Formula & Symmetry & System & Theory & Remark & Result \\
\hline
single Si adatom on the Si-terminated (111) surface of C54-TiSi2 & - & top atoms shifted to the lowest form found in the cut's own cell, with a the shortest axis and c the longest & RPBE + transition-state theory with r2SCAN vibrations & the same calculation in r2SCAN missed its lab check on pure metals' adatoms; a lower path may exist; the path runs obliquely to this direction & log10 of the defect diffusivity perpendicular to [-110] in cm²/s at 300 °C -8.2; log₁₀ δD (surface mass transport, cm³/s, 100 °C, across [-110], stoichiometric) -27.1; log₁₀ δD (surface mass transport, cm³/s, 300 °C, across [-110], stoichiometric) -21.2; log₁₀ δD (surface mass transport, cm³/s, 400 °C, across [-110], stoichiometric) -19.5 \\
trimolybdenum silicide (Mo3Si) & Pm-3n, #223 & Mo-Si divacancy & PBEsol + transition-state theory with r2SCAN vibrations & the same calculation in r2SCAN missed its lab check on diffusion in compounds & log10 of the defect diffusion coefficient in cm²/s at 300 °C -17.8 \\